Calculated properties

[ωB97M-V//ωB97X-D3(BJ)] gaseous GeCl(OtBu), name: (tert-butoxo)chlorogermanium (remark: not checked against measurements): AIE = 9.26 eV
[r²SCAN-D4//ωB97X-D3(BJ)] gaseous RhOCl2, name: dichlorooxorhodium (remark: not checked against measurements; a ground state's spin is unsure): AIE = 10.02 eV
[CCSD(T)//ωB97X-D3(BJ)] gaseous GeH2FCl, name: chlorofluorogermane (remark: not checked against measurements): AIE = 11.52 eV, adiabatic electron affinity (AEA) = 0.51 eV, vertical detachment energy of the anion = 2.82 eV
[PBE0-D3(BJ)//ωB97X-D3(BJ)] gaseous Al(NEt2), name: (diethylamido)aluminium (remark: not checked against measurements): AIE = 7.47 eV
[PBE0-D3(BJ)//ωB97X-D3(BJ)] gaseous WCl5(OiPr), name: pentachloro(isopropoxo)tungsten (remark: not checked against measurements; the ion is at best metastable): AIE = 9.45 eV
[r²SCAN-D4//ωB97X-D3(BJ)] gaseous ZrFCl3, name: trichlorofluorozirconium (remark: not checked against measurements): AIE = 11.14 eV, E(neutral) − E(anion) with both at the neutral equilibrium geometry = 0.57 eV, adiabatic electron affinity (AEA) = 1.32 eV, vertical detachment energy of the anion = 2.09 eV
[ωB97M-V//ωB97X-D3(BJ)] gaseous GaEtCl2, name: dichloro(ethyl)gallium (remark: not checked against measurements): AIE = 9.69 eV, adiabatic electron affinity (AEA) = 1.15 eV, vertical detachment energy of the anion = 2.33 eV
[r²SCAN-D4//ωB97X-D3(BJ)] gaseous SO3, name: sulfur trioxide (remark: not checked against measurements): AIE = 12.48 eV, E(neutral) − E(anion) with both at the neutral equilibrium geometry = 0.63 eV, vertical detachment energy of the anion = 3.39 eV
[PBE0-D3(BJ)//ωB97X-D3(BJ)] gaseous GaI, name: gallium monoiodide (remark: not checked against measurements; the ion may have a lower form): AIE = 9.03 eV
[r²SCAN-D4//ωB97X-D3(BJ)] gaseous GeCl3Br, name: bromotrichlorogermane (remark: not checked against measurements): AIE = 10.63 eV, E(neutral) − E(anion) with both at the neutral equilibrium geometry = 1.00 eV, adiabatic electron affinity (AEA) = 2.22 eV, vertical detachment energy of the anion = 3.54 eV
[CCSD(T)//ωB97X-D3(BJ)] gaseous CF3Br, name: bromotrifluoromethane (remark: a structure keeps a stray imaginary mode): AIE = 11.37 eV
[r²SCAN-D4//ωB97X-D3(BJ)] gaseous CH2=NH, name: methanimine: AIE = 9.61 eV
[r²SCAN-D4//ωB97X-D3(BJ)] gaseous AsH2(CF3), name: (trifluoromethyl)arsine: AIE = 9.94 eV
[ωB97M-V//ωB97X-D3(BJ)] gaseous Ti(SMe)3, name: tris(methanethiolato)titanium (remark: not checked against measurements): AIE = 7.13 eV
[r²SCAN-D4//ωB97X-D3(BJ)] gaseous CuClBr, name: bromochlorocopper (remark: not checked against measurements): ionization energy (adiabatic, cation rearranged) = 10.90 eV
[CCSD(T)//ωB97X-D3(BJ)] gaseous AuBr2, name: gold dibromide (remark: not checked against measurements; includes a large, rough spin-orbit shift; a ground state's spin is unsure; the ion may have a lower form): ionization energy (adiabatic, cation rearranged) = 10.12 eV
[ωB97M-V//ωB97X-D3(BJ)] gaseous SiHFBr, name: bromofluorosilyl radical: AIE = 7.82 eV
[ωB97M-V//ωB97X-D3(BJ)] gaseous ReO2, name: rhenium dioxide (remark: not checked against measurements; a ground state's spin is unsure): AIE = 9.34 eV
[B2GP-PLYP-D3(BJ)//ωB97X-D3(BJ)] gaseous VS2, name: vanadium disulfide (remark: not checked against measurements; spin-contaminated): ionization energy (adiabatic, cation rearranged) = 7.92 eV, E(neutral) − E(anion) with both at the neutral equilibrium geometry = 2.27 eV, adiabatic electron affinity (AEA) = 2.51 eV
[CCSD(T)//ωB97X-D3(BJ)] gaseous CoCl2(C2H4), name: dichloro(ethylene)cobalt (remark: not checked against measurements; a ground state's spin is unsure): AIE = 9.35 eV
[ωB97M-V//ωB97X-D3(BJ)] gaseous NH2CH2CH2NH (remark: not checked against measurements): ionization energy (adiabatic, cation rearranged) = 5.00 eV
[r²SCAN-D4//ωB97X-D3(BJ)] gaseous ZnClI, name: chloroiodozinc (remark: not checked against measurements): AIE = 9.85 eV, adiabatic electron affinity (AEA) = 1.33 eV
[CCSD(T)//ωB97X-D3(BJ)] gaseous Co(SiH3)(CO)2, name: dicarbonyl(silyl)cobalt (remark: not checked against measurements; a ground state's spin is unsure; spin-contaminated): ionization energy (adiabatic, cation rearranged) = 6.92 eV, adiabatic electron affinity (AEA) = 2.08 eV
[ωB97M-V//ωB97X-D3(BJ)] gaseous VO(OH)2, name: dihydroxooxovanadium (remark: not checked against measurements): AIE = 8.98 eV, E(neutral) − E(anion) with both at the neutral equilibrium geometry = 0.92 eV, adiabatic electron affinity (AEA) = 1.36 eV, vertical detachment energy of the anion = 1.97 eV
[ωB97M-V//ωB97X-D3(BJ)] gaseous Mo(CO)2(CNMe), name: dicarbonyl(methyl isocyanide)molybdenum (remark: not checked against measurements; unsure, as CCSD(T) disagrees; a ground state's spin is unsure): AIE = 6.58 eV
[CCSD(T)//ωB97X-D3(BJ)] gaseous LaF, name: lanthanum monofluoride: AIE = 5.64 eV
[B2GP-PLYP-D3(BJ)//ωB97X-D3(BJ)] gaseous RhCp(OH2), name: aqua(cyclopentadienyl)rhodium (remark: not checked against measurements): AIE = 5.69 eV, E(neutral) − E(anion) with both at the neutral equilibrium geometry = 0.15 eV, adiabatic electron affinity (anion is a weakly bound complex of fragments) = 0.42 eV, anion VDE (anion is a weakly bound complex of fragments) = 1.02 eV
[ωB97M-V//ωB97X-D3(BJ)] gaseous Se(SH), name: (sulfanyl)selenium (remark: not checked against measurements; a ground state's spin is unsure): AIE = 9.08 eV
[r²SCAN-D4//ωB97X-D3(BJ)] gaseous BCl2(NHMe), name: dichloro(methylamino)borane (remark: not checked against measurements): AIE = 9.41 eV
[r²SCAN-D4//ωB97X-D3(BJ)] gaseous PH2(tBu), name: (tert-butyl)phosphine (remark: not checked against measurements): AIE = 8.34 eV
[ωB97M-V//ωB97X-D3(BJ)] gaseous Ge(CH2tBu)Cl2, name: dichloro(neopentyl)germanium (remark: not checked against measurements): AIE = 7.26 eV
[ωB97M-V//ωB97X-D3(BJ)] gaseous RuBr2, name: ruthenium dibromide (remark: not checked against measurements; a ground state's spin is unsure): AIE = 9.41 eV